At the r2SCAN+rVV10 level, CsAgThS3 (Cmcm) shows a lattice thermal conductivity along a at 300 K by the Boltzmann equation in r2SCAN of 3.59 W/(m K), a lattice thermal conductivity along b at 300 K by the Boltzmann equation in r2SCAN of 0.90 W/(m K), a lattice thermal conductivity along c at 300 K by the Boltzmann equation in r2SCAN of 2.62 W/(m K), a free path beyond which half of the heat is carried at 300 K by the Boltzmann equation in r2SCAN of 17.7 nm, a mean lattice thermal conductivity with one isotope of each element at 300 K by the Boltzmann equation in r2SCAN of 2.38 W/(m K) and a share of the heat-carrying phonons' scattering that is by four-phonon collisions at 300 K by the Boltzmann equation in r2SCAN of 14.2 %.
According to r2SCAN+rVV10, LiInTe2 (I-42d, #122) has a lattice thermal conductivity in its best direction at 300 K by the Boltzmann equation in r2SCAN of 5.28 W/(m K).
According to DFT-HSE06, Mg4ZnO5 (I4/m, #87) has a theoretical least direct gap of 5.73 eV, a density of 4.30 g/cm³ and an energy above competing phases of 23 meV/atom.
At the derived from AMSET without the carriers' screening of phonons (r2SCAN's bands fitted to HSE06's, with spin-orbit coupling), and from the phonons' Boltzmann equation (r2SCAN) level, defect chalcopyrite HgGa2S4 (I-4, #82) shows a peak figure of merit with electrons at 600 K for the lattice scaled from 300 K of 0.144.
According to DFT-PBEsol, Mn2InCr3Se8 (R-3m) has a net magnetic moment of 0.00 μB per atom.
At the Meep, on r2SCAN level, Y6VO12 (R-3, #148) shows a wire-grid extinction ratio at 193 nm of 13.1 dB and a wire-grid transmittance at 193 nm of 48 %.
At the r2SCAN+rVV10 level, Ag4Sn3Se8(11-26) (R-3m, #166) shows a surface energy of 0.48 J/m².
At the DFT-HSE06 level, Cu3PSe2S2 (C2) shows a theoretical least direct gap of 1.59 eV.
At the DFT-r2SCAN level, ErNi2Ge2 (I4/mmm, #139) shows a density of 9.13 g/cm³, an energy above competing phases of -37 meV/atom and a states at Fermi level of 0.60 per eV per atom.
According to vdW-DF-cx, RbTe (P63/mmc, #194) has a density of 3.93 g/cm³, an energy above competing phases of 41 meV/atom and a states at Fermi level of 0.91 per eV per atom.
According to DFT-r2SCAN, Rh3HgPbS2 (R-3m, #166) has a formation energy of -0.39 eV per atom.
According to DFT-r2SCAN, Ra3Lu4O9 (R-3, #148) has a net magnetic moment of 0.00 μB per atom.